Calculated properties

Crystal & Symmetry & Case & Functional & Result \\
\hline
NdAu3Al7 & R-3c & (10-11) surface, ending in half a plane of AuAl over Al, Al, AuAl and Nd & r2SCAN & directionally averaged tensile surface stress -0.1 N/m \\
disodium triselenide & Pnma & self-trapped electron polaron & r2SCAN & self-trapping energy E$_{ST}$ 0.23 eV \\